With rev-vdW-DF2, we obtain for the (11-20) surface of PbSn2Se2Te (P3m1) (6.5 Å film) (remark: doubtful: it includes the strain energy of another functional's geometry) an E_surf of 0.51 J/m^2.